We ran HSE06 on Zn_C in diamond (carbon) (charge 0, spin 1, about C2v symmetry, nucleus: C with 4 C at 1.49 to 1.56 Å, 1.49 Å from the atom with the most spin, mean of 4 alike) and found that its smallest-magnitude principal component of the carbon-13 HFC tensor is -5.53 MHz, its principal ¹³C hyperfine coupling constant of intermediate magnitude is -8.52 MHz, its ¹³C hyperfine principal value Azz (largest in magnitude) is -9.36 MHz and its core spin-polarisation contribution to the ¹³C Fermi contact term is 0.06 MHz. We ran B2GP-PLYP-D3(BJ)//ωB97X-D3(BJ) on the gas-phase ion-pair formation e⁻ + YEt2(NH2) → YEt2⁺ + NH2⁻ + e⁻ (remark: not checked against measurements) and found that its thermochemical onset at 0 K is 8.75 eV. We ran rev-vdW-DF2 on the band of the antisymmetric Ru-C stretch of C bonded to two C and four Ru (mixed with the antisymmetric Ru-C stretch of CH bonded to two C and two Ru; one mode per cell) at the reacting site after the step RuCp2 → C10H9Ru* + H* (RuCp2 dissociates at a C-H bond of a ring) on pristine Ru(0001) slab (1.0 nm² supercell) (remark: the product may have lower forms) and found that its mean bond length ⟨r⟩ of the stretching bonds is 2.215 Å. When a Zn atom (bonded to 5 O; 2.47 Å from the defect) at interstitial H (charge +1; as a hydroxyl; nearest metals Zn at 2.4 Å, Zn at 2.4 Å, Zn at 2.5 Å, Zn at 2.6 Å and In at 2.8 Å) in indium zinc oxide (amorphous, 1 In per 2 Zn) is calculated with r2SCAN (remark: not checked against measurements; a learned potential made the glass; without the cell's charged background, about 0.2 eV higher per unit of positive charge; with the core hole its sign may differ), the initial-state chemical shift of the Zn 1s binding energy from its mean in the defect-free film is -0.03 eV and the ΔEB(Zn 1s, initial state) with respect to the same site in the defect-free cell is 0.23 eV. We ran RPBE at r²SCAN's lattice on the (C_O–Mg_Hf) defect complex in hafnium oxide [Pca2₁, no. 29] (net charge -1, oxygen site of coordination number 3, defect symmetry C1) and found that its C–O bond length at the defect is 1.433 Å. When Si(100)-(2×1):Br (one Br on each dimer atom) with 0.8 Br per nm² replaced by F (surface unit cell of 1.18 nm²) is calculated with r²SCAN+rVV10 (remark: from a provisional projection), the F-Si ICOHP (avg.), added F attached to 1 Si is -8.15 eV and the ⟨ICOBI⟩(F–Si), added F, CN_Si = 1 is 0.67. When an O atom (bonded to 2 In and 2 Zn; 3.15 Å from the defect) at an O vacancy holding one H (charge -1; as H on metal; the missing O was bonded to 4 In; nearest metals In at 1.7 Å, In at 2.4 Å, In at 2.5 Å, In at 2.5 Å and Zn at 2.8 Å) in amorphous In-Zn oxide (In:Zn = 2:1) is calculated with r2SCAN (remark: not checked against measurements; a learned potential made the glass; it may ionize in a larger cell; metals trap two of the electrons, and in HSE06 such forms are almost never as stable as charge +1; includes a lasting rearrangement of the glass; without the cell's charged background, about 0.2 eV higher per unit of positive charge; with the core hole its sign may differ), the initial-state chemical shift of the O 1s binding energy from its mean in the defect-free film is 0.14 eV and the ΔEB(O 1s, initial state) with respect to the same site in the defect-free cell is 0.00 eV. When W_Al in aluminum nitride (charge +1, spin 1, about C3v symmetry, nucleus: Al with 4 N at 1.89 to 1.91 Å, 3.26 Å from the atom with the most spin, mean of 3 alike) is calculated with HSE06, the integrated spin magnetization in the atom's Voronoi volume is 0.012 electrons, the spin-up minus spin-down s occupation in the atom's PAW sphere is 0.002 electrons, the p-orbital spin population in the atom's PAW sphere is 0.005 electrons and the atomic d spin population ρd (PAW sphere) is 0.002 electrons. We ran HSE06 on r²SCAN+rVV10 geometries on ZnS (wurtzite), Mg content 33.3% of cation sites (fully relaxed, one Zn₃₂Mg₁₆S₄₈ SQS, uniform switching through the layered hexagonal (P6_3/mmc) structure) and found that its theoretical bandgap energy (at the transition state) is 2.76 eV. We ran PBEsol on the band of the O-H stretch of hydrogen-bonded OH bonded to Ga and In (the higher in wavenumber of 2 such; one mode per cell) at the reacting site after the step O-H* + O-WF5* → (O)2WF4* + HF (earlier: WF6 binds at O-H and loses F as HF) on a-InGaZnO₄ surface at a coverage of 6.9 OH/nm² (1.2 nm² supercell) (remark: not checked against measurements; one small patch, and a learned potential made the glass; the product may have lower forms; rough, from few k-points) and found that its absolute IR intensity A per cell (E ∥ surface, both directions summed) is 740 km/mol. We ran r²SCAN+rVV10 on a free-standing (001) film of 6 cation layers cut from polar orthorhombic (Pca21) ZrO2 (polar axis c, 1×2 cell, with 2 × (OH⁻ added on the positive face and H⁺ added on the negative face), doped with 1 Nb for Zr and 1 N for O per 53 Å² cell, dopants in the outermost cation layer at the polarization's negative face) (remark: not checked against measurements; sensitive to the arrangement of H; the k-mesh can miss a band edge) and found that its ionization energy I at the face with positive polarization charge is 6.82 eV, its ionisation energy I of the surface with negative bound charge is 6.98 eV, its electron affinity of the positive polar surface is 2.85 eV, its electron affinity E_vac − EC on the side with negative bound polarization charge is 3.00 eV and its theoretical bandgap energy (counting any surface states) is 3.98 eV. When a parallel bilayer of MoSi2N4 in AbBcBbA BcCaCcB stacking (at +4% biaxial strain, sites lettered from the bottom, anions in capitals) is calculated with LDA (remark: not checked against measurements), the theoretical bandgap energy is 0.69 eV. We ran HSE06 on the (Al_Si–Vac_Si) defect complex in 4H-silicon carbide (one Si(h) and one Si(k) site, total magnetic moment 1 μB in charge state 0 and 2 μB in charge state -1, metastable configuration for charge 0) (remark: the same atoms are lower as another defect; may be a broken-symmetry spin state; the spin is unsure; the pair isn't bound at some charges; such values missed their lab check) and found that its PL FWHM (0 K, electron capture, initial charge 0) is 0.34 eV. When Ir on Zn's site in wurtzite ZnO [P63mc] (charge +2, spin 1/2, about Cs symmetry, nucleus: O with 3 Zn at 2.01 to 2.03 Å and 1 Ir at 2.07 Å, 2.07 Å from the atom with the most spin) is calculated with r²SCAN on HSE06 geometries (remark: sensitive to the k-mesh), the ¹⁷O quadrupolar coupling constant CQ is -4.26 MHz and the integrated spin magnetization in the atom's Voronoi volume is 0.015 electrons. When the aqueous ligand substitution [As(C₂H₃O₂)(OH)₂] + C₂H₄O₂ → [As(C₂H₃O₂)₂(OH)] + H₂O (ligand, in any protonation state: acetate) is calculated with ωB97M-V/C-PCM//B3LYP-D4 with no outer waters (remark: not checked against measurements, and ωB97M-V/SMD's mean absolute error on binding constants is 9.3 log units), the log K at 25 °C is -3.8. When a C atom (in C4H11NSi; bonded to 2 H and C, and to 3 Mo of the surface) of reacted SiH3(NEt2) (split into C4H11NSi (on Mo) and 2 × H (on Mo)) on pristine molybdenum (110) substrate (at a coverage of 0.89/nm²) is calculated with PBEsol ΔSCF on r²SCAN+rVV10 geometries (remark: its lab check passed, but had no case like this; other products may be lower), the BE(C 1s) relative to the Fermi edge with single-line experimental calibration is 284.64 eV. When the transition state of the gas-phase protolysis Ru(acac)3 + HI → Ru(acac)2I + Hacac (doublet path; Hacac: acetylacetone (enol), acac: acetylacetonate) is calculated with ωB97X-D3(BJ), the unsigned imaginary frequency νi is 103 cm⁻¹, the sum of Hirshfeld charges on the atoms of the first reactant is 0.33 e and the α minus β electron population on the first reactant's atoms is 0.96. When Cu on B's site in cubic BAs [F-43m] (net spin 2 μB at charge 0 and 1 μB at charge -1) is calculated with DD-r²SCAN (remark: the spin is unsure), the (0/-1) defect level above the top of the valence band is 0.45 eV and the (0/-1) defect level below the bottom of the conduction band is 1.43 eV. We ran PBEsol on the band of the O-H stretch of OH bonded to Ru and Si (one mode per cell) at the reacting site before the step O-Ru(C5H5)* + H2O → O-Ru(OH)* + CpH (earlier: RuCp2 binds at O-H and loses Cp as CpH) on α-cristobalite SiO2(101) with 4.9 single silanols per nm² (1.6 nm² cell) (remark: such values missed their lab check in r2SCAN+rVV10) and found that its wave number (harmonic) is 3694 cm⁻¹. We ran HSE06 ΔSCF on r²SCAN+rVV10 geometries on an S atom (in C2H5S; bonded to C, and to 3 Y of the surface) of reacted EtSH (split into C2H5S (on Y) and H (on O)) on uncovered (111) face of Y₂O₃ in its bixbyite form (at a coverage of 0.52/nm²) (remark: its lab check passed, but had no case like this; other products may be lower) and found that its S 2p3/2 BE (vs. E_vac of the adsorbate-free surface, one-point calibration to experiment) is 166.32 eV. When a Zn atom (bonded to 4 O; to 5 O without the defect; 4.00 Å from the defect) at an O vacancy holding two H (charge 0; as two H on metals; the missing O was bonded to 1 Ga and 3 Zn; nearest metals Zn at 1.7 Å, Zn at 2.0 Å, Ga at 2.3 Å, Zn at 2.9 Å and Ga at 3.2 Å) in amorphous InGaZnO_x (In/Ga/Zn molar ratio 1/3/2) is calculated with r2SCAN (remark: not checked against measurements; a learned potential made the glass; with the core hole its sign may differ), the initial-state chemical shift of the Zn 1s binding energy from its mean in the defect-free film is 0.45 eV and the ΔEB(Zn 1s, initial state) with respect to the same site in the defect-free cell is 0.30 eV. We ran HISS on an H interstitial near the interface of pseudomorphic Al₀.₅Ga₀.₅N with GaN(0001) (2.6 Å into the Al0.5Ga0.5N from interface 2, the N face, (000-1), of GaN against Al0.5Ga0.5N, bonded to 1 Ga + 1 N at charge +1, bonded to 1 Al + 2 Ga at charge -1) (remark: one site in one model; shallow levels aren't counted) and found that its lowest-energy charge state with the Fermi level at the GaN valence band edge is 1 e and its stable charge state at the CBM of GaN is -1 e. We ran r²SCAN+rVV10 on rev-vdW-DF2 geometries on an ordered monolayer of the carboxylic acid C7H6O2 (R-COOH → RCOO* + ½ H2, R = phenyl) on pristine (111) facet of Au (remark: not checked against measurements; without the herringbone reconstruction; a small difference, which magnifies errors) and found that its grafting energy per additional molecule between grafting densities of 3.43 and 3.92 nm⁻² (negative = favourable) is -0.8 eV and its grafting energy per additional molecule between grafting densities of 3.92 and 4.58 nm⁻² (negative = favourable) is -0.9 eV. When the band of the bend of SiH bonded to three Si (2 modes per cell) at the reacting site before the step Cl* + H* → HCl(g) (at the two atoms of one dimer (Si-Cl and Si-H)) on otherwise clean Si0.75Ge0.25(001)-2×1 (2.4 nm² cell) is calculated with r²SCAN+rVV10 (remark: not checked against measurements), the surface-normal component of the infrared intensity per cell is 0.7 km/mol.